## Zr2CoNiBi2 (space group P-4m2)
vdW-DF3-opt2 results
density of states within about 0.2 eV of the Fermi level: 0.501 states/eV per atom

## BaInSn4 (space group Immm)
r2SCAN results
density of states within about 0.2 eV of the Fermi level: 0.346 states/eV per atom